| formula | symmetry | system | method | remark | result |
|---|---|---|---|---|---|
| C replacing O near the interface of an amorphous Al$_{2}$O$_{3}$ layer on amorphous InGaZnO$_{4}$ | - | 2.8 Å into the a-InGaZnO$_{4}$ from interface 1 | r2SCAN | one site in one model; shallow levels aren't counted; includes a wider rearrangement of the stack | most stable charge state over the full E$_{F}$ range of the a-InGaZnO$_{4}$ bandgap 6 e |
| zircon-type O$_{4}$SiZr | - | vacancy on the Si sublattice ($\mathrm{V_{Si}}$), net spin moment: 1 μB for charge -3, 0 μB for charge -4 | HSE06 + one-dimensional multiphonon theory | one charge is never the lowest (negative U); the carrier changes its orbital on the way; from an extrapolated curve; other routes probably dominate; such values missed their lab check badly, and real capture can be far faster | σ$_{p}$(T = 300 K) for direct multiphonon capture of a hole at a defect of charge -4 6.9e-18 cm²; σ$_{p}$(T = 150 K) for direct multiphonon capture of a hole at a defect of charge -4 3.7e-18 cm²; σ$_{p}$(T = 450 K) for direct multiphonon capture of a hole at a defect of charge -4 1.5e-17 cm²; hole capture coefficient C$_{p}$ at room temperature by direct multiphonon capture, initial charge state -4 4.2e-11 cm³/s; apparent activation energy E$_{σ}$ for hole capture at charge -4, from the cross-section near 300 K 0.04 eV |
| zb-Zn$_{0.67}$Mg$_{0.33}$O:La with La on 8.33% of cation sites and compensating cation vacancies on 4.17% | - | stress-free, Zn$_{26}$Mg$_{16}$La$_{4}$O$_{48}$ SQS supercell, one configuration | r²SCAN+rVV10 | - | effective coordination of O atoms 3.6; average first-shell bond length of O 1.977 Å |
| monoclinic HfO$_{2}$ | - | defect pair of an interstitial H atom and Sc at the Hf position ($\mathrm{H_{i}}$–$\mathrm{Sc_{Hf}}$), charge -1, spin 1/2, about C1 symmetry, nucleus: Sc with 7 O at 2.10 to 2.23 Å and 1 H at 2.38 Å, part of the defect, 4.14 Å from the atom with the most spin | r²SCAN on HSE06 geometries | not checked against measurements; this charge is never the stable one | ⁴⁵Sc quadrupolar coupling constant C$_{Q}$ 5.66 MHz |
| α-cristobalite SiO2(101) with 4.9 single silanols per nm² | - | reaction O-AlEt2* + N2O → O-AlEt(OEt)* + N2 (oxidant's insertion; following O-H* + AlEt3 → O-AlEt2* + C2H6; the grafted Al is bonded to one O and one OH of the surface), 1.63 nm² cell | transition-state theory on r²SCAN+rVV10 | not checked against measurements | log10 surface reaction rate constant (s⁻¹, from the adsorbed state, 300 °C) -0.3; log10 surface reaction rate constant (s⁻¹, from the adsorbed state, 400 °C) 1.6 |
| reaction Al(C2H5)(hfac)* → Al(hfac)* + C2H5* on Al/Cu-terminated η2-CuAl(001) (axes b < c < a) | - | hfac: hexafluoroacetylacetonate | RPBE//rev-vdW-DF2 | this method puts whole depositions too far uphill | energy of reaction with all species adsorbed separately 0.66 eV |
| gaseous SbMe2(NiPr2) | - | name: (diisopropylamido)dimethylantimony | binary-encounter-Bethe (BEB) theory on G0W0 levels//ωB97X-D3(BJ) | not checked against measurements | total electron ionization cross section at 50 eV 30.9 Å²; total electron ionization cross section at 70 eV 32.2 Å²; total electron ionization cross section at 100 eV 30.8 Å²; total electron ionization cross section at 200 eV 23.8 Å²; total electron ionization cross section at 500 eV 13.7 Å²; total electron ionization cross section at 1000 eV 8.24 Å² |
| zinc-blende InP | F-43m | defect pair of a vacancy on the P sublattice and Cd at the In position ($\mathrm{V_{P}}$–$\mathrm{Cd_{In}}$), charge 0, atom: In with 3 P at 2.61 to 2.67 Å and 1 In at 3.19 Å, 2.1 Å from the defect | r²SCAN ΔSCF | such values missed their lab check, which had only other elements; one k-point can split like atoms by about 0.3 eV | E$_{B}$(In 3d) − E$_{B}$(In 3d, perfect crystal) -0.05 eV; initial-state contribution to the In 3d core-level shift relative to the perfect crystal 0.12 eV; final-state term of the In 3d CLS (referenced to the defect-free bulk) -0.17 eV |
| adsorbate-free Ir(111) | - | band of the antisymmetric N-C stretch of CH3 bonded to N (the highest in wavenumber of 3 such; one mode per cell) at the reacting site after the step Ti(NMe2)4 → Ti(NMe2)3* + NMe2*, simulation cell of 1.0 nm² | r²SCAN+rVV10 | not checked against measurements; the product may have lower forms | infrared intensity I$_{⊥}$ (per cell, field perpendicular to the surface plane) 1.9 km/mol |
| In vacancy near the In-terminated InAs(001)/HfO$_{2}$ interface | - | 6.7 Å into the InAs from interface 2, the lower cation-terminated (001) face of InAs against HfO2, at a site bonded to 4 As | TASK | one site in one model; the defect moves or rebonds away from this site; a broken-symmetry spin state; the same calculation in HSE06 missed its lab check | effective correlation energy U for defect charge q = 0 -0.24 eV; effective correlation energy U for defect charge q = -1 -0.37 eV |
| SiMe3(NMe2) adsorbed on bare tetragonal SrTiO3(001), TiO2-ended | - | adsorbed without dissociation, 0.83/nm² | ωB97M-V//r²SCAN+rVV10 | not checked against measurements; the real surface's reconstruction is left out; at best metastable, as a reacted form is lower in r2SCAN+rVV10 | ΔE$_{ads}$ (negative means binding) -1.74 eV |
| near-interface V_P at the Al$_{2}$O$_{3}$/InP(001) interface, In-terminated | - | distance into InP from interface 1 of 2.0 Å, interface 1 being the upper (001) face of InP with cation termination, against Al$_{2}$O$_{3}$, neighbours 4 In | HSE06 | one site in one model; one charge is only metastable; includes a wider rearrangement of the stack; this method missed its lab check | thermodynamic charge-state transition energy (+2/+1) measured from the valence band top of amorphous Al$_{2}$O$_{3}$ 1.13 eV; trap level (+2/+1) below E$_{C}$ of a-Al$_{2}$O$_{3}$ 4.31 eV |
| S in place of one Si atom 5.1 Å below the Si/Ti-terminated Ti5Si3(0001) surface | - | - | rev-vdW-DF2 | not fully relaxed | z(S) − z(top atoms of clean surface) -5.17 Å; off-centre displacement of the sulfur atom 0.09 Å; d$_{min}$(S–Ti) 2.50 Å; S Bader charge -1.53 e; maximum relaxation distance of any host atom 0.09 Å |
| amorphous Ga-Zn oxide (Ga:Zn = 2:1) | - | O atom (bonded to 3 Ga; 3.48 Å from the defect) at an O vacancy with two H 3.4 and 5.8 Å away (charge +2; as one H on metal and a hydroxyl; the missing O was bonded to 2 Ga and 1 Zn; the metals nearest to the vacant site are Ga at 1.7 Å, Ga at 2.0 Å, Zn at 2.2 Å, Ga at 3.3 Å and Zn at 3.4 Å) | HSE06 on r²SCAN geometries | such values missed their lab check; a learned potential made the glass; includes a lasting rearrangement of the glass | electric quadrupole coupling constant C_Q of the O-17 nucleus 5.15 MHz |
| gaseous ReF5 | - | name: rhenium pentafluoride | binary-encounter-Bethe (BEB) theory on G0W0 levels//ωB97X-D3(BJ) | not checked against measurements | peak total electron-impact ionisation cross-section 10.3 Å²; incident electron energy at maximum ionization cross section 114 eV |
| beta-N$_{4}$Si$_{3}$ | - | defect pair of a vacancy on the N sublattice and Ti at the Si position ($\mathrm{V_{N}}$–$\mathrm{Ti_{Si}}$), N site with 3 Si ligands, mean bond length 1.73 Å, net spin moment 0 μB when the charge is -1 and 1 μB when it is -2, metastable geometry at charge -2 | DD-r²SCAN | such values missed their lab check | vertical emission energy for radiative electron capture at charge state -1 1.66 eV; vertical optical transition energy for electron ionization at q = -2 2.99 eV; classical (Franck-Condon) emission energy for radiative hole capture at charge -2 3.96 eV; vertical absorption energy for exciting a valence band electron to the defect at charge -1 5.29 eV |
| Hf-doped 2H-MoSe$_{2}$ (P63/mmc) with 4.17% of Mo sites substituted (6.7×10²⁰ cm⁻³) | - | layered bulk, periodic dopants (q = 0), undoped r2SCAN+rVV10 cell, w/o SOC | TASK on r²SCAN+rVV10 geometries | not checked against measurements; its carriers are neither clearly free nor bound; the valence band edge is ill-defined | energy shift upon doping of the lowest component of the split valence band maximum -0.526 eV; spectral weight of the lowest VBM-derived level 13 %; shift of the second-lowest VBM sublevel (doped − undoped) 0.123 eV; spectral weight of the second-lowest VBM-derived level 85 % |
| intermediate in the aqueous cleavage of the Si-O bond of Si(OSiH3)3-OSiH3 (a cluster model of SiO2) by HO2⁻ (keeping its O-O bond) | - | 3 further explicit waters, etchant at 1 mol/L, associative path; at this point: adduct | B3LYP-D4/C-PCM | - | d(Si–O) for the bond to the leaving group 1.667 Å |
| gaseous InOCl | - | name: chlorooxoindium | G0W0@ωB97X-D3(BJ)//ωB97X-D3(BJ) | not checked against measurements | E$_{B}$ of occupied level 2 (numbered from the HOMO, degenerate levels grouped) 11.5 eV; E$_{B}$ of occupied level 3 (numbered from the HOMO, degenerate levels grouped) 12.9 eV; E$_{B}$ of occupied level 4 (numbered from the HOMO, degenerate levels grouped) 14.8 eV; E$_{B}$ of occupied level 5 (numbered from the HOMO, degenerate levels grouped) 23.7 eV; E$_{B}$ of occupied level 6 (numbered from the HOMO, degenerate levels grouped) 25.8 eV; E$_{B}$ of occupied level 7 (numbered from the HOMO, degenerate levels grouped) 26.2 eV |
| bilayer of GaSe-type GaInTe2 (Te-Ga-In-Te from the bottom) in AbbA BccB stacking | - | site order: bottom to top, uppercase = anion | optB86b-vdW | not checked against measurements; sensitive to the choice of valence shells | vdW gap d$_{vdW}$ (atomic plane to atomic plane) 3.294 Å |
| Ru(cyclo-CH$_{2}$CHCHCHCHCH)* → Ru* + cyclo-CH$_{2}$CHCHCHCHCH* on Ru(10-11) | - | - | harmonic transition-state theory on r²SCAN+rVV10//rev-vdW-DF2 | the same calculation in rev-vdW-DF2 missed its lab check on barriers; an adsorbate's ring lies on the surface, and has nearly left its metal; the barrier may be too low, as DFT didn't follow the whole path | log10 of the forward rate coefficient in s⁻¹ at 200 °C 5.9; log10 of the forward rate coefficient in s⁻¹ at 300 °C 7.2; log10 of the forward rate coefficient in s⁻¹ at 400 °C 8.0 |
| beta-Ga$_{2}$O$_{3}$ | C2/m | defect pair of an interstitial H atom and C at the O position ($\mathrm{H_{i}}$–$\mathrm{C_{O}}$), 3-fold Ga-coordinated O site, mean distance 1.91 Å, total magnetic moment 1 μB for q = 0 and 0 μB for q = -1 | r2SCAN | one charge is never the lowest (negative U); such values missed their lab check | Franck–Condon energy E$_{FC}$ in final charge state 0, from the ground-state geometry of initial charge state -1 0.97 eV; Huang–Rhys S of the final charge state 0 after a vertical transition at the geometry of charge state -1 23; effective mode energy in charge state 0, one-dimensional 0/-1 configuration coordinate 35 meV; Franck–Condon energy E$_{FC}$ in final charge state -1, from the ground-state geometry of initial charge state 0 1.05 eV; Huang–Rhys S of the final charge state -1 after a vertical transition at the geometry of charge state 0 24; effective mode energy in charge state -1, one-dimensional 0/-1 configuration coordinate 38 meV |
| Ta | P42/mnm | Fe migration by the interstitial mechanism | RPBE on r²SCAN geometries | not checked against measurements | highest saddle-point energy along the Fe diffusion path relative to bulk Fe 2.64 eV |
| wurtzite GaN | - | defect pair of an interstitial F atom and Zn at the Ga position ($\mathrm{F_{i}}$–$\mathrm{Zn_{Ga}}$), charge -1, spin 1/2, about Cs symmetry, nucleus: Zn with 3 N at 1.95 to 2.02 Å and 1 F at 1.96 Å, part of the defect, 2.91 Å from the atom with the most spin | HSE06 | the isotropic part lacks core polarization | principal component of A(⁶⁷Zn) with the smallest absolute value -2.46 MHz; principal component of A(⁶⁷Zn) with the second-largest absolute value -3.06 MHz; ⁶⁷Zn HFC tensor eigenvalue of greatest magnitude -3.64 MHz |